| crystal | symmetry | case | method | remark | result |
|---|---|---|---|---|---|
| alpha-quartz silica | - | N substitutional on O next to a Sn substitutional on Si (NO–SnSi), charge 0, spin 1/2, about C1 symmetry, nucleus: O with 1 Si at 1.60 Å and 1 Sn at 1.92 Å, 3.12 Å from the atom with the most spin | DD-PBE0 on HSE06 geometries | - | isotropic part of the ¹⁷O hyperfine tensor -4.13 MHz; anisotropic ¹⁷O hyperfine coupling constant b (A∥ = a + 2b) -1.60 MHz; electric quadrupole interaction constant eQV_zz/h of O-17 -5.77 MHz; site spin magnetisation (Voronoi-cell integration) 0.008 electrons |
| m-hafnium oxide | - | Mg substitutional on Hf (MgHf), charge -1, spin 1/2, about C1 symmetry, nucleus: O with 3 Hf at 2.04 to 2.18 Å, 2.71 Å from the atom with the most spin | PBEsol on HSE06 geometries | this charge is never the stable one | isotropic part of the ¹⁷O hyperfine tensor -7.39 MHz; anisotropic ¹⁷O hyperfine coupling constant b (A∥ = a + 2b) -11.5 MHz; site spin magnetisation (Voronoi-cell integration) 0.073 electrons |
| alpha-Al2O3 | R-3c | P on Al's site, charge -3, spin 1/2, about C1 symmetry, nucleus: O with 3 Al at 1.78 to 1.92 Å and 1 P at 1.94 Å, 1.94 Å from the atom with the most spin | r2SCAN on HSE06 geometries | this charge is never the stable one; in a test radical the isotropic part was over 25% off the all-electron value | isotropic part of the ¹⁷O hyperfine tensor -31.3 MHz; anisotropic ¹⁷O hyperfine coupling constant b (A∥ = a + 2b) -8.88 MHz |
| HfZrO4 | Pc | C on O's site next to a vacancy of O, polar orthorhombic phase, Hf and Zr in alternate (001) planes, charge +1, spin 1/2, on the O site with 2 Hf and 2 Zr at a mean 2.19 Å and the O site with 2 Hf and 2 Zr at a mean 2.19 Å, about C1 symmetry, nucleus: O with 2 Hf at 2.06 to 2.12 Å and 1 Zr at 2.11 Å, 2.83 Å from the atom with the most spin | DD-PBE0 on HSE06 geometries | this charge is never the stable one | isotropic part of the ¹⁷O hyperfine tensor -7.93 MHz; anisotropic ¹⁷O hyperfine coupling constant b (A∥ = a + 2b) -4.39 MHz; electric quadrupole interaction constant eQV_zz/h of O-17 1.39 MHz; site spin magnetisation (Voronoi-cell integration) 0.027 electrons |